Simulation summary

SiH₃Cl* → SiH₂Cl* + H* on the Ni/Si-terminated NiSi(010) surface (lattice parameters b < a < c) was studied in rev-vdW-DF2 (remark: not checked against measurements), where its reaction energy (each species adsorbed separately) equals -0.53 eV. one N atom replacing one O atom in amorphous Ga-Zn oxide (Ga:Zn atomic ratio 2:1) (in place of an O atom that had three Ga nearest neighbors at 1.84, 1.86 and 1.87 Å) was studied in HSE06 (remark: a learned potential made the glass; not checked against measurements, and a related check on crystals missed; a single hole may be bound too weakly; one site in one model), where its effective correlation energy U equals -0.18 eV. The reaction O-H* + O-Hf(C5H5)(NMe2)2* → (O)2Hf(C5H5)(NMe2)* + HNMe2 (later ligand exchange; following O-H* + HfCp(NMe2)3 → O-Hf(C5H5)(NMe2)2* + HNMe2; the grafted Hf is bonded to two O and one OH of the surface) on hydroxylated monoclinic ZrO2(001), with 7.5 bridging OH per nm² (1.07 nm² cell) was studied in r2SCAN+rVV10, where its Bader charge of the reacting O atom at the transition state equals -1.29 e, its Bader charge of the reacting H atom at the transition state equals 0.57 e, its Bader charge of the reacting Hf atom at the transition state equals 2.54 e and its Bader charge of the reacting N atom at the transition state equals -1.19 e. The oxygen-aluminum pair (Oᵢ–Al(Si)) in β-Si₃N₄ (charge 0, spin 1/2, about C1 symmetry, nucleus: N with 2 Si at 1.73 to 1.74 Å and 1 Al at 1.84 Å, 2.33 Å from the atom with the most spin) was studied in HSE06, where its principal ¹⁴N hyperfine value (smallest in size) equals 0.04 MHz, its principal ¹⁴N hyperfine value (middle in size) equals -0.16 MHz, its principal ¹⁴N hyperfine value (largest in size) equals 60.8 MHz and its core-polarization part of the isotropic ¹⁴N hyperfine coupling equals -20.1 MHz. V_O in amorphous In-Ga-O (In:Ga = 1:1 at. ratio) (N = 180 atoms, sample 6) was studied in HISS (remark: a learned potential made the glass; not checked against measurements), where its transition level below conduction band (+2/0, between each charge's most stable site) equals -0.29 eV. Within HSE06 on r2SCAN+rVV10 geometries, calcium and zirconium co-doped AlN, rocksalt phase, at 8.33% and 8.33% of the cation sites, respectively (cell and ions relaxed to zero stress, single Al₄₀Ca₄Zr₄N₄₈ SQS cell) (remark: the same calculation in r2SCAN+rVV10 missed its lab check) is found to have an energy relative to the wurtzite phase of 281.3 meV per formula unit. a pair of neutral Y and Pb atoms in vacuum (lowest state found, head-on (180° c.m. scattering), c.m. energies) was studied in scalar-relativistic LDA (remark: not checked against measurements; lacks spin-orbit coupling, which matters here), where its distance of closest approach (at 1 eV) equals 2.117 Å, its distance of closest approach (at 3 eV) equals 2.012 Å, its distance of closest approach (at 10 eV) equals 1.809 Å, its distance of closest approach (at 30 eV) equals 1.560 Å and its distance of closest approach (at 100 eV) equals 1.254 Å. Within r2SCAN with semicore states, an O atom (bonded to 2 In and 1 Ga at 1.79 to 2.11 Å) in InGaZnO₄ (amorphous, low density, 5.24 g/cm³) (defect-free, melt-quenched sample 4) (remark: such values missed their lab check; a learned potential made the glass) is found to have a quadrupole coupling C_Q of ¹⁷O of 5.76 MHz. Within r2SCAN-D4//ωB97X-D3(BJ), the gas-phase dissociation ZnMe(OiPr) → ZnMe + OiPr (remark: not checked against measurements) is found to have a bond dissociation energy at 0 K of 3.65 eV. Interstitial N in wurtzite GaN (P63mc) (charge +1, spin 1, about Cs symmetry, nucleus: Ga with 4 N at 1.96 Å, 2.91 Å from the atom with the most spin) was studied in HSE06 (remark: the isotropic part lacks core polarization), where its isotropic ⁶⁹Ga hyperfine coupling a equals -8.88 MHz and its axial ⁶⁹Ga hyperfine coupling b (A∥ = a + 2b) equals 0.66 MHz. Within harmonic transition-state theory on rev-vdW-DF2, CHCC(ads) → CHC(ads) + C(ads) on Ir(211) (remark: this method missed its lab check on barriers) is found to have a log10 of the forward rate constant in s⁻¹ (200 °C) of 1.4, a log10 of the forward rate constant in s⁻¹ (300 °C) of 3.4, a log10 of the forward rate constant in s⁻¹ (400 °C) of 4.8 and a log10 of the backward rate constant in s⁻¹ (300 °C, per site at unit coverages) of -2.3. the reaction Al(iPr-amd)(CH3)2* → Al(CH3)2* + iPr-amd* on Cu(111) (iPr-amd: N,N'-diisopropylacetamidinate) was studied in harmonic transition-state theory on optB88-vdW//rev-vdW-DF2 (remark: the same calculation in rev-vdW-DF2 missed its lab check on barriers), where its log10 of the forward rate constant in s⁻¹ (200 °C) equals 1.3, its log10 of the forward rate constant in s⁻¹ (300 °C) equals 3.0, its log10 of the forward rate constant in s⁻¹ (400 °C) equals 4.3, its log10 of the backward rate constant in s⁻¹ (300 °C, per site at unit coverages) equals 9.6 and its log10 of the reaction probability per collision from the gas (300 °C) equals -5.5. The reaction SnH4(g) → SnH3* + H* (dissociative adsorption) at neighbouring atoms of two dimers in one row (bare Ge and bare Ge) on bare silicon (001) wafer surface, 2×1 reconstructed (surface cell area 2.36 nm²) was studied in rev-vdW-DF2//r2SCAN+rVV10 (remark: not checked against measurements; a state with two lone dangling bonds may have a lower, spin-polarized form), where its reaction energy (from the separated reactants to the product) equals -1.40 eV. the gas-phase ion-pair formation e⁻ + SiMe3(OtBu) → SiMe3⁺ + OtBu⁻ + e⁻ was studied in r2SCAN-D4//ωB97X-D3(BJ) (remark: not checked against measurements), where its thermochemical threshold energy at 0 K equals 9.32 eV. one Cl atom replacing one O atom in amorphous In-Zn oxide (In:Zn atomic ratio 1:1) (Fermi level at the conduction band edge, reference states ½Cl₂ and ½O₂, oxygen site with original nearest neighbors Zn (1.97 Å) and In (2.17, 2.17, 2.22 Å)) was studied in HSE06 (relaxed in HSE06) (remark: a learned potential made the glass; not checked against measurements; one site in one model), where its formation energy (charge +1) equals 1.33 eV. a free-standing (001) film of 10 cation layers cut from brookite (Pbca) TiO2 (indexed on a 9.2 × 5.4 × 5.1 Å cell, bare) was studied in one-shot HSE06 on r2SCAN+rVV10 orbitals and geometries (remark: not checked against measurements; one-shot gaps come out too wide in this compound; the k-mesh can miss a band edge), where its electron affinity (mean of both faces) equals 3.92 eV and its calculated band gap (counting any surface states) equals 4.28 eV.